DFT results

When the reaction O-H* + MoF6 → O-MoF5* + HF at a full inhibitor layer of butylphosphonic acid (bound by BuPO3H2 + OH* → PC4H10O3* + H2O; 3.4 per nm²), less one molecule per cell, on non-crystalline SiO2 with 4.1 surface OH groups per square nanometer (slab cell with a surface area of 1.45 nm²) is calculated with HSE06-D3(BJ)//r2SCAN+rVV10 (remark: not checked against measurements; an unconfirmed saddle; one patch of a glass that a learned potential made; the slab has a lower form), the ΔE‡ relative to the separated reactants is 0.55 eV and the activation barrier relative to the adsorbed state is 1.52 eV.
When F on O's site next to interstitial F in bixbyite In2O3 (Ia-3) (in its lowest form at each charge) is calculated with HSE06 (remark: not checked against measurements), the relaxation volume in charge state +1 with the Fermi level at the valence band maximum is 9.3 Å3 and the ΔV_rel (q = +1, E_F = E_C) is 15.2 Å3.
We ran transition-state theory on rev-vdW-DF2//r2SCAN+rVV10 on the reaction N-H* + MoO2Cl2 → N-MoO2Cl* + HCl at a full inhibitor layer of acetic acid (bound by AcOH + NH2* → C2H3O2* + NH3; 4.3 per nm²) on a-Si3N4 with 4.3 NH2/nm² and 4.3 NH/nm² (cell footprint 1.16 nm², gas pressure set to 10 Pa) (remark: not checked against measurements; its edge-sharing tetrahedra may be unusually reactive; one patch of a glass that a learned potential made; the slab has a lower form; with estimated vibrations) and found that its common logarithm of the net per-site reaction rate in s⁻¹ at 250 °C, competition from other reactions ignored is -6.2, its common logarithm of the net per-site reaction rate in s⁻¹ at 400 °C, competition from other reactions ignored is -4.8 and its common logarithm of the net per-site reaction rate in s⁻¹ at 550 °C, competition from other reactions ignored is -4.0.
When the reaction 1/2 H2(g) → H(surface) on bare Cu(110) following hydrogen adsorption, 5.6 × 10¹⁴ cm⁻² H added (A = 0.72 nm² per surface cell) is calculated with r2SCAN+rVV10 (remark: this method missed its lab check), the mean reaction energy between zero coverage and this coverage is -0.31 eV and the coverage-averaged reaction energy, 2.8 nm⁻² → this coverage is -0.31 eV.